Hf2GaAl3 in R-3m
functional: r²SCAN
L*: 80
a*: 2
CIELAB b*: 0.00
colour coordinate C* (CIELAB): 2

ScNi in Pnma
functional: r²SCAN
L*: 79
a*: 2
CIELAB b*: 6
colour coordinate C* (CIELAB): 6

MoRuP in Pnma
functional: r²SCAN
L*: 81
a*: -1
CIELAB b*: 2
colour coordinate C* (CIELAB): 2

HfTiRh2 in Cmcm
functional: r²SCAN
L*: 75
a*: 1
CIELAB b*: 6
colour coordinate C* (CIELAB): 6